Calculated properties

Q: What does DFT-r2SCAN give for hexagonal Sc₃PtAl₃Si₂ [P6̄2m]?
A: The average QTAIM charge of Sc is 1.51 e, the average QTAIM charge of Pt is -4.12 e, the average QTAIM charge of Al is 1.60 e and the average QTAIM charge of Si is -2.61 e.

Q: What does DFT-r2SCAN give for tetragonal Ba₂MgGa₄Ge₃ [P4̄m2]?
A: The average QTAIM charge of Ba is 1.22 e, the average QTAIM charge of Mg is 1.37 e, the average QTAIM charge of Ga is -0.44 e and the average QTAIM charge of Ge is -0.69 e.

Q: What does r2SCAN+rVV10 give for triclinic C₁₀H₁₀BrO₅P [P1̄]?
A: The average QTAIM charge of C is 0.08 e, the average QTAIM charge of H is 0.26 e, the average QTAIM charge of P is 3.63 e, the average QTAIM charge of O is -1.39 e and the average QTAIM charge of Br is -0.04 e.

Q: What does DFT-r2SCAN give for SrPt2AlSi [I-4m2]?
A: The average QTAIM charge of Sr is 1.42 e, the average QTAIM charge of Pt is -2.10 e, the average QTAIM charge of Al is 1.97 e and the average QTAIM charge of Si is 0.82 e.

Task: estimate the DFT-r2SCAN result for rhombohedral MgAg₁₂In₆ [R3̄].
Answer: average QTAIM charge of Mg 1.55 e, average QTAIM charge of Ag -0.29 e and average QTAIM charge of In 0.31 e

Task: estimate the DFT-r2SCAN result for hexagonal BaCa₂Y₆O₁₂ [P6̄].
Answer: average QTAIM charge of Ba 1.54 e, average QTAIM charge of Ca 1.57 e, average QTAIM charge of Y 2.18 e and average QTAIM charge of O -1.48 e

Task: estimate the DFT-r2SCAN result for rhombohedral Sc₂CSb [R3̄m].
Answer: average QTAIM charge of Sc 1.65 e, average QTAIM charge of C -2.26 e and average QTAIM charge of Sb -1.04 e

Task: estimate the DFT-r2SCAN result for hexagonal CaIr₂Zn₃ [P6/mmm].
Answer: average QTAIM charge of Ca 1.42 e, average QTAIM charge of Ir -1.10 e and average QTAIM charge of Zn 0.26 e

Task: estimate the DFT-r2SCAN result for Ba2MgIn4Al3 [P-4m2].
Answer: average QTAIM charge of Ba 1.21 e, average QTAIM charge of Mg 1.39 e, average QTAIM charge of In -1.12 e and average QTAIM charge of Al 0.22 e

Task: estimate the DFT-r2SCAN result for rhombohedral Ti₂PdN [R3m].
Answer: average QTAIM charge of Ti 1.48 e, average QTAIM charge of Pd -1.07 e and average QTAIM charge of N -1.89 e

Q: What does DFT-r2SCAN give for orthorhombic SrPtSn [Pnma]?
A: The average QTAIM charge of Sr is 1.37 e, the average QTAIM charge of Pt is -1.51 e and the average QTAIM charge of Sn is 0.14 e.

Q: What does DFT-r2SCAN give for tetragonal Sr₂Ta₂O₅N [P4/mmm]?
A: The average QTAIM charge of Sr is 1.61 e, the average QTAIM charge of Ta is 2.73 e, the average QTAIM charge of O is -1.39 e and the average QTAIM charge of N is -1.73 e.

Q: What does r2SCAN+rVV10 give for rhombohedral Cs₂Pb₃HgBr₈ [R3m]?
A: The average QTAIM charge of Cs is 0.86 e, the average QTAIM charge of Pb is 1.20 e, the average QTAIM charge of Hg is -0.02 e and the average QTAIM charge of Br is -0.66 e.

Q: What does r2SCAN+U give for tetragonal Sr₂AlWO₆ [I4/mmm]?
A: The average QTAIM charge of Sr is 1.62 e, the average QTAIM charge of Al is 2.60 e, the average QTAIM charge of W is 2.84 e and the average QTAIM charge of O is -1.45 e.

Q: What does r2SCAN+U give for orthorhombic Ac₂MnFeO₆ [Cmmm]?
A: The average QTAIM charge of Mn is 1.81 e, the average QTAIM charge of Fe is 1.89 e, the average QTAIM charge of Ac is 2.29 e and the average QTAIM charge of O is -1.38 e.

Q: What does DFT-r2SCAN give for monoclinic Ca₂Mg₃Pd₂ [C2/m]?
A: The average QTAIM charge of Ca is 1.32 e, the average QTAIM charge of Mg is 1.06 e and the average QTAIM charge of Pd is -2.90 e.

Q: What does DFT-r2SCAN give for orthorhombic Sr₃IrCu [Pmmn]?
A: The average QTAIM charge of Sr is 1.18 e, the average QTAIM charge of Ir is -2.28 e and the average QTAIM charge of Cu is -1.26 e.

Q: What does DFT-r2SCAN give for orthorhombic Ba₄GaIr₂O₁₀ [Cmc2₁]?
A: The average QTAIM charge of Ba is 1.60 e, the average QTAIM charge of Ga is 1.94 e, the average QTAIM charge of Ir is 1.75 e and the average QTAIM charge of O is -1.18 e.

Task: estimate the DFT-r2SCAN result for tetragonal SrRhZnSn₂ [P4/nmm].
Answer: average QTAIM charge of Sr 1.41 e, average QTAIM charge of Rh -1.11 e, average QTAIM charge of Zn -0.09 e and average QTAIM charge of Sn -0.11 e

Q: What does r2SCAN+U give for Ca2LaMn4AmO12 [Pm]?
A: The average QTAIM charge of Ca is 1.61 e, the average QTAIM charge of La is 2.15 e, the average QTAIM charge of Mn is 1.89 e, the average QTAIM charge of Am is 2.17 e and the average QTAIM charge of O is -1.26 e.

Q: What does DFT-r2SCAN give for SrNiSn3 [I4mm]?
A: The average QTAIM charge of Sr is 1.38 e, the average QTAIM charge of Ni is -0.57 e and the average QTAIM charge of Sn is -0.27 e.

Task: estimate the r2SCAN+rVV10 result for C20H28N8Na2NiO6 [P-1].
Answer: average QTAIM charge of Na 0.90 e, average QTAIM charge of Ni 1.38 e, average QTAIM charge of C 0.72 e, average QTAIM charge of O -1.26 e, average QTAIM charge of N -1.41 e and average QTAIM charge of H 0.05 e

Q: What does r2SCAN+rVV10 give for triclinic C₂₀H₁₁F₂NO₂ [P1̄]?
A: The average QTAIM charge of C is 0.21 e, the average QTAIM charge of H is 0.08 e, the average QTAIM charge of O is -1.18 e, the average QTAIM charge of N is -1.27 e and the average QTAIM charge of F is -0.69 e.

Q: What does DFT-r2SCAN give for tetragonal InIrO₄ [I4₁md]?
A: The average QTAIM charge of In is 2.02 e, the average QTAIM charge of Ir is 2.07 e and the average QTAIM charge of O is -1.02 e.

Q: What does r2SCAN+rVV10 give for orthorhombic Cs₂MoSe₄ [Pnma]?
A: The average QTAIM charge of Cs is 0.81 e, the average QTAIM charge of Mo is 1.32 e and the average QTAIM charge of Se is -0.73 e.

Task: estimate the DFT-r2SCAN result for YSc3O [P21/c].
Answer: average QTAIM charge of Y 0.13 e, average QTAIM charge of Sc 0.48 e and average QTAIM charge of O -1.58 e

Q: What does DFT-r2SCAN give for trigonal La₂Rh₃PdSn₂ [P3m1]?
A: The average QTAIM charge of La is 1.52 e, the average QTAIM charge of Rh is -0.90 e, the average QTAIM charge of Pd is -0.76 e and the average QTAIM charge of Sn is 0.21 e.

Task: estimate the r2SCAN+rVV10 result for monoclinic Na₃MnPu₂Se₆ [C2/m].
Answer: average QTAIM charge of Na 0.86 e, average QTAIM charge of Mn 1.21 e, average QTAIM charge of Pu 1.78 e and average QTAIM charge of Se -1.22 e

Q: What does DFT-r2SCAN give for orthorhombic MgNiIr [Imma]?
A: The average QTAIM charge of Mg is 1.64 e, the average QTAIM charge of Ni is -0.26 e and the average QTAIM charge of Ir is -1.38 e.

Q: What does DFT-r2SCAN give for Y2PtAs2 [P63mc]?
A: The average QTAIM charge of Y is 1.83 e, the average QTAIM charge of Pt is -1.17 e and the average QTAIM charge of As is -1.25 e.

Q: What does DFT-r2SCAN give for orthorhombic Ti₆VIr₅ [Cmmm]?
A: The average QTAIM charge of Ti is 1.44 e, the average QTAIM charge of V is 0.14 e and the average QTAIM charge of Ir is -1.76 e.

Q: What does DFT-r2SCAN give for tetragonal Zr₂RuPd [P4/mmm]?
A: The average QTAIM charge of Zr is 1.53 e, the average QTAIM charge of Ru is -1.63 e and the average QTAIM charge of Pd is -1.43 e.